{"formula": "orthorhombic Ga2In2SeTe3", "sg": "Fmm2", "case": "(001)-plane biaxial strain: +2.4%", "xc": "PBE", "lowest optical-branch frequency at the BZ center (negative for an imaginary mode) [cm-1]": -41.90}
{"formula": "monoclinic Pb2SSe", "sg": "P2/m", "case": "(010)-plane biaxial strain: +2%", "xc": "PBEsol", "lowest optical-branch frequency at the BZ center (negative for an imaginary mode) [cm-1]": -29.91}
{"formula": "trigonal AlGaCu2O4", "sg": "P-3m1", "xc": "SevenNet-0 (machine-learned potential)", "lowest optical-branch frequency at the BZ center (negative for an imaginary mode) [cm-1]": 51.21}
{"formula": "tetragonal Sc2O2S", "sg": "I4/mmm", "xc": "PBE", "lowest optical-branch frequency at the BZ center (negative for an imaginary mode) [cm-1]": -90.95}
{"formula": "CdSnF6", "sg": "R-3", "case": "+1.5% biaxial strain in the (0001) plane", "xc": "PBE", "lowest optical-branch frequency at the BZ center (negative for an imaginary mode) [cm-1]": 68.54, "average ε∞": 2.223, "static refractive index n(0) averaged over directions": 1.491, "birefringence (ne − no)": 0.003}
{"formula": "trigonal Al3NP2", "sg": "P3m1", "xc": "r²SCAN", "lowest optical-branch frequency at the BZ center (negative for an imaginary mode) [cm-1]": 99.68}
{"formula": "hexagonal CdS", "sg": "P6_3mc", "case": "lattice fixed to that of CdSe", "xc": "r²SCAN", "lowest optical-branch frequency at the BZ center (negative for an imaginary mode) [cm-1]": 50.29}
{"formula": "Cr4N3", "sg": "I4/mmm", "xc": "PET-OMat-S (machine-learned potential)", "lowest optical-branch frequency at the BZ center (negative for an imaginary mode) [cm-1]": -46.92}